DFT results

Calculations on MgCd3O4 [Cm] with HSE yield a calculated band gap of 1.67 eV.
With GGA-PBEsol, we obtain for a SnPb2S2Te(11-20) slab [P3m1, #156] (d_slab = 8.7 Å) (remark: doubtful: it includes the strain energy of another functional's geometry) a surface energy of 0.36 J/m².
With GGA-PBEsol, we obtain for Nb2TaC3 [I4/mmm, #139] a volume of 11.0 Å³ per atom.
With LDA, we obtain for Ni6PSn2 [P-62m, #189] a formation energy of -0.27 eV per atom.
With GGA-PBE, we obtain for a (001) film of KO4Cl (about 7 Å thick) a lattice constant a of 5.809 Å, a lattice constant b of 9.037 Å, a mean distance to the nearest neighbour of 1.702 Å and a height between the outermost atoms of 6.600 Å.
Calculations on Sn3SiGe4 [P3m1, #156] with GGA-PBEsol yield a lattice constant a of 4.214 Å and a lattice constant c of 13.85 Å.
Calculations on an isolated sheet of GaInSeTe [R3m, #160] (2 monolayers) with PBE+D3 (remark: doubtful) yield an ionization potential of 4.81 eV.
Calculations on a neutral vacant N site (Va_N) (next to 1 B) in AlBN2 [P3m1, #156] (36-atom supercell at -1% (0001) epitaxial strain) with r²SCAN yield a net spin moment of the cell of 1 μB and a largest spin moment on one atom of 0.285 μB.
Calculations on HfZrN2 [P4/mmm] with PET-MAD-S 1.6 (machine-learned potential) yield an elastic constant C44 of 91.75 GPa, a Poisson's ratio (Hill average) of 0.253, a longitudinal speed of sound in a polycrystal of 6.131 km/s, a transverse speed of sound in a polycrystal of 3.526 km/s and an elastic Debye temperature of 510.7 K.
Calculations on a neutral vacant O site (Va_O) (site 2 of 4) in GeSi3O8 [Pmmm, #47] (36-atom simulation cell) with HSE06@PBE yield a calculated widest gap near the Fermi level of 3.949 eV and a calculated gap between filled and empty levels of 3.949 eV.
Calculations on a neutral vacant In site (Va_In) (site 2 of 2) in AlYIn2N4 [P3m1, #156] (biaxially strained by +1.5% in the (0001) plane (ordered-cell indices), supercell of 32 atoms, chemical potentials of the pure elements) with LDA (remark: doubtful: it includes the strain energy of another functional's geometry) yield a formation energy of 6.44 eV.
With GGA-PBE, we obtain for a PtSeTe(11-20) slab [P3m1, #156] (d_slab = 5.9 Å) (remark: doubtful) a density of states within about 0.2 eV of the Fermi level of 0.389 states/eV per atom.
Calculations on a neutral Ir vacancy in RuIr2Si6 [P-3m1] (36-atom cell, from the pure elements) with PET-MAD-S 1.6 (machine-learned potential) (remark: doubtful: it relaxed to a cell whose proportions differ from the given one's by over 8%) yield a formation energy of 2.15 eV.
Calculations on Hf2Nb3CN4 [Cm] with GGA-PBEsol yield a density of states within about 0.4 eV of the Fermi level of 0.352 states/eV per atom.
With LDA, we obtain for Nb2N3 [P-3m1] (remark: doubtful: it includes the strain energy of another functional's geometry) a formation energy of -1.46 eV per atom.
With PBE+D3(BJ), we obtain for a sheet of CdI2-type MgBr2 [P-3m1] (4 layers) a cleavage energy of 0.21 J/m².
Calculations on a PtMg2Li(110) slab [Fm-3m, #225] (d_slab = 6.8 Å) with r²SCAN yield a density of states within about 0.2 eV of the Fermi level of 0.422 states/eV per atom.
As measured, TiN (Fm-3m) has a work function of 3.74 eV (approximate value). Calculations on the (001) surface of osbornite (titanium(III) nitride) (d_slab = 18.8 Å) with GGA-PBE yield a work function of 2.80 eV.
Calculations on zinc silicon nitride (ZnSiN2) [P3m1, #156] with GLLB-SC yield a hole mass (harmonic mean over directions) of 0.701 m_e.
With GGA-PBEsol, we obtain for a neutral Cu-on-Ni antisite (Cu_Ni) in Zn2CuNi [Pmmm, #47] (relative to the pure elements, supercell of 32 atoms) a formation energy of 0.35 eV.
Calculations on face-centered tetragonal indium metal with r²SCAN yield a density of states within about 0.2 eV of the Fermi level of 0.462 states/eV per atom and a mean Fermi velocity of 15.35 10⁵ m/s.
Calculations on the (001) surface of Na2S [Pnma] (8.3 Å film) with MACE-MPA-0+D3(BJ) (machine-learned potential) yield a surface energy of 0.68 J/m².
With optB86b-vdW, we obtain for In6P3SbAs2 [P31m] (remark: doubtful: it includes the strain energy of another functional's geometry) an energy of mixing from In2PAs and In2PSb in the P3m1 structure of -0.991 meV/atom.
Calculations on an isolated sheet of SnTiS2Se2 [Pm, #6] (2 monolayers) with PBE+D3(BJ) yield a density of states within about 0.2 eV of the Fermi level of 0.195 states/eV per atom.
With GGA-PBE, we obtain for SnZr2SrBa2O9 [P3m1, #156] (remark: doubtful) a hole mass (harmonic mean over directions) of 1.201 m_e.
Calculations on an isolated sheet of In2TeSe [R3m, #160] (3 monolayers) with PBE+D3(BJ) (remark: doubtful) yield an ionization potential of 4.82 eV.
Calculations on a Cl atom occupying an O lattice site (Cl_O) (next to 4 Be) in CuBe3O4 [Amm2, #38] (on 1 of 16 sublattice sites) with r²SCAN (remark: doubtful: it includes the strain energy of another functional's geometry) yield a substitution energy of 1.87 eV.
As measured, undoped AlAs (zincblende, F-43m) has a band gap of 2.13 eV (300 K, indirect). Calculations on a neutral Al-on-As antisite (Al_As) in wurtzite aluminium arsenide [P63mc, #186] (72-atom simulation cell) with HSEsol yield a calculated widest gap near the Fermi level of 0.724 eV.
Calculations on a sheet of epsilon-GaTe [P-6m2] (3 layers) with PBE+D3(BJ) yield an electron affinity of 4.07 eV.
Calculations on a NaKTe(001) slab [Pnma, #62] (d_slab = 4.6 Å) with LDA (remark: doubtful: it includes the strain energy of another functional's geometry) yield a surface energy of 0.28 J/m².
With r²SCAN, we obtain for a neutral vacant O site (Va_O) (next to 6 Mg) in GaMg6LiO8 [P4/mmm, #123] (relative to the pure elements, supercell of 32 atoms) (remark: doubtful: it includes the strain energy of another functional's geometry) a formation energy of 7.48 eV.
With GGA-PBEsol, we obtain for a neutral Si vacancy (next to 2 Ni and 2 Si) in Hf2TiNiSi8 [Pm] (24-atom cell, from the pure elements) a formation energy of 1.02 eV.